DFT results

When monoclinic Ta2O5 [No. 12] is calculated with MS-PBEl (remark: doubtful: a label or description may not fit the structure that was computed), the formation energy is -2.67 eV/atom. As measured, Ta2O5 (orthorhombic) has a formation enthalpy of -2048 kJ/mol.